We ran rev-vdW-DF2 on As3AlB2N6 (Amm2) and found that its density of states within about 0.4 eV of the Fermi level is 0.259 states/eV per atom.